crystal, system, method, ¹¹⁵In nuclear quadrupole coupling constant [MHz], site spin magnetisation (Voronoi-cell integration) [electrons]
cubic indium(III) oxide, "Zn(In)-H(i) associate, charge +1, spin 1/2, on the In site with 6 O at a mean 2.19 Å, about C1 symmetry, nucleus: In with 6 O at 2.14 to 2.21 Å, 2.16 Å from the atom with the most spin", DD-PBE0 on HSE06 geometries, -85.5, -0.009